DFT results

With DFT (LDA), we obtain for Ti2NiAl in I4/mmm a near-Fermi-level density of states (DOS, window half-width ≈ 0.2 eV) of 1.166 states/eV per atom.
With SCAN+rVV10, we obtain for tetragonal ZnAuYLa(110) surface in P4mm (10.2 Å film) a near-Fermi-level density of states (DOS, window half-width ≈ 0.2 eV) of 0.729 states/eV per atom.
With DFT (r2SCAN), we obtain for Mn2Ga2Ge in P-3m1 a near-Fermi-level density of states (DOS, window half-width ≈ 0.2 eV) of 0.562 states/eV per atom, a spin polarization near EF of -55.95 % and a largest local spin magnetic moment μ_spin of 2.770 Bohr magnetons.
Calculations on tetragonal IrNb8(100) surface in I4/mmm (14.5 Å film) with DFT (PBEsol) yield a near-Fermi-level density of states (DOS, window half-width ≈ 0.2 eV) of 1.037 states/eV per atom.
With SG4, we obtain for a (010) film of In5Ge (about 8 Å thick, with Al for the outermost In) a near-Fermi-level density of states (DOS, window half-width ≈ 0.2 eV) of 0.498 states/eV per atom.
Calculations on tetragonal Ir5Ru(110) surface in P4/mmm (3.8 Å film) with mBEEF yield a near-Fermi-level density of states (DOS, window half-width ≈ 0.2 eV) of 1.866 states/eV per atom.
With DFT (PBEsol), we obtain for hexagonal ZnCaGe(11-20) surface in P-6m2 (6.3 Å film) a near-Fermi-level density of states (DOS, window half-width ≈ 0.2 eV) of 0.570 states/eV per atom.
Calculations on orthorhombic Mo2C(001) surface in Pnnm (10.5 Å film) with r2SCAN+D3(BJ)-ATM yield a near-Fermi-level density of states (DOS, window half-width ≈ 0.2 eV) of 0.704 states/eV per atom.
Calculations on YIrZn in Cmcm with DFT (LDA) yield a near-Fermi-level density of states (DOS, window half-width ≈ 0.2 eV) of 0.481 states/eV per atom.
With DFT (PBEsol), we obtain for tetragonal SnGaAu2La(100) surface in P4/nmm (9.1 Å film) a near-Fermi-level density of states (DOS, window half-width ≈ 0.2 eV) of 0.622 states/eV per atom.
With DFT (PBEsol), we obtain for orthorhombic WTi5Ge2Si2(100) surface in Cmmm (5.3 Å film) a near-Fermi-level density of states (DOS, window half-width ≈ 0.2 eV) of 1.010 states/eV per atom.
Calculations on hexagonal Mn3Hf2Ge(10-10) surface in P6_3/mmc (12.8 Å film) with DFT (PBEsol) yield a near-Fermi-level density of states (DOS, window half-width ≈ 0.2 eV) of 1.056 states/eV per atom, a spin polarization near EF of 24.24 % and a largest local spin magnetic moment μ_spin of 3.172 Bohr magnetons.
With MVS, we obtain for orthorhombic MoNb3CN2 in Immm a near-Fermi-level density of states (DOS, window half-width ≈ 0.2 eV) of 0.375 states/eV per atom.
With r2SCAN+SOC, we obtain for tetragonal Sn2InCu(110) surface in P4/mmm (6.8 Å film) a near-Fermi-level density of states (DOS, window half-width ≈ 0.2 eV) of 0.307 states/eV per atom.
Calculations on orthorhombic CoFeSi(010) surface in Pnma (3.7 Å film) with HISS yield a near-Fermi-level density of states (DOS, window half-width ≈ 0.2 eV) of 0.194 states/eV per atom, a spin polarization near EF of 43.46 % and a largest local spin magnetic moment μ_spin of 3.130 Bohr magnetons.
Calculations on trigonal FeV2(11-20) surface in P-3m1 (8.1 Å film) with DFT (PBEsol) yield a near-Fermi-level density of states (DOS, window half-width ≈ 0.2 eV) of 1.103 states/eV per atom.